AgInSi2As4 [I-4, #82] was studied in HSE06 hybrid DFT, where its computed energy gap equals 0.90 eV.